MnFeF5 in C2/c, element: Mn | r2SCAN+U+V (U and V by linear response) | E_g (r2SCAN+U+V): 3.80 eV